DFT results

[WC] GaIn2AlO6 in No. 146 (remark: doubtful: it includes the strain energy of another functional's geometry): energy of mixing from In3GaO6 and Al3GaO6 in the R3 structure = 47.34 meV/atom